Simulation summary

H interstitial in amorphous In-Al-Zn-O (In:Al:Zn = 3:1:2), 154-atom sample no. 3, Fermi level at the conduction band minimum, against ½H2
functional: HSE06 (relaxed in HSE06)
remark: a learned potential made the glass; not checked against measurements
min. E_f over sites (charge state +1): -1.25 eV
formation energy at the energetically preferred site for net charge -1, taking only the hydride form for the -1 state: 0.70 eV
E_form at the most stable site (OH beside 2 trapped e⁻, q = -1): 0.15 eV

interstitial H in amorphous Sn-Zn oxide (Sn:Zn = 1:2), 154-atom sample no. 1, Fermi level at the conduction band minimum, against ½H2
functional: HISS
remark: a learned potential made the glass; not checked against measurements; includes a lasting rearrangement of the glass
E_form at the most stable site (OH beside 2 trapped e⁻, q = -1): -0.79 eV

interstitial H in amorphous In-Si oxide (In:Si = 14:1), 152-atom sample no. 5, Fermi level at the conduction band minimum, against ½H2
functional: HSE06 (relaxed in HSE06)
remark: a learned potential made the glass; not checked against measurements; includes a lasting rearrangement of the glass
E_form at the most stable site (OH beside 2 trapped e⁻, q = -1): 0.43 eV

H interstitial in amorphous In-Si-Zn-O (In:Si:Zn = 3:1:2), 145-atom sample no. 5, Fermi level at the conduction band minimum, against ½H2
functional: HISS
remark: a learned potential made the glass; not checked against measurements
min. E_f over sites (charge state +1): -0.89 eV
formation energy at the energetically preferred site for net charge -1, taking only the hydride form for the -1 state: -0.03 eV